Task: estimate the r²SCAN+SOC result for CrIr$_{5}$P [P4/mmm].
Answer: MAE density 4.86 MJ/m³, E$_{MCA}$ 3.0 meV per magnetic atom and spin part of the magnetisation 0.15 T

Task: estimate the DFT-r2SCAN result for Ca2HfPt7As3 [I-4m2].
Answer: L* 76, a* -1, b* 2 and C* (CIELAB color) 2

Q: What does DFT-r2SCAN give for Ga$_{4}$Mn$_{5}$Zn [P4/mmm]?
A: The bulk elastic modulus is 92 GPa.

Q: What does DFT-r2SCAN give for F$_{12}$HgMg$_{3}$Rb$_{2}$ [R$\bar{3}$m]?
A: The EFG tensor eigenvalue V$_{zz}$ for Rb is 1.29 ×10²¹ V/m², the asymmetry parameter of the electric field gradient at Rb is 0.00, the Rb NQCC (absolute value) is 4.15 MHz, the Rb NQR frequency ν$_{NQR}$ (highest line) is 2.08 MHz, the EFG tensor eigenvalue V$_{zz}$ for Mg is 2.57 ×10²¹ V/m² and the asymmetry parameter of the electric field gradient at Mg is 0.25.

Q: What does r²SCAN+rVV10 give for Cs2PbYbCl6 [Fm-3m]?
A: The mean Cs Bader volume is 41.6 Å3, the mean Pb Bader volume is 23.1 Å3, the mean Yb Bader volume is 15.4 Å3 and the mean Cl Bader volume is 34.9 Å3.

Q: What does DFT-r2SCAN give for Hf4VIr3 [I4/mmm]?
A: The magnetic moment per atom is 0.12 μB per atom.

Task: estimate the r²SCAN shifted to the HSE06 gap result for Fe$_{2}$KS$_{2}$ [I4/mmm].
Answer: n(0) 2.80, high-frequency dielectric constant 7.85, index of refraction at 589 nm 2.15, zero-frequency electronic birefringence Δn(0) 0.922, birefringence Δn at 589 nm 1.613 and direct-transition absorption onset at α = 1 × 10⁴ cm⁻¹ 1.51 eV

Task: estimate the r²SCAN+U+rVV10 shifted to the HSE06 gap result for C$_{2}$H$_{6}$NiO$_{6}$ [P2$_{1}$/c].
Answer: n(0) 1.58, high-frequency dielectric constant 2.49, index of refraction at 589 nm 1.59, zero-frequency electronic birefringence Δn(0) 0.076, birefringence Δn at 589 nm 0.081 and Abbe number 55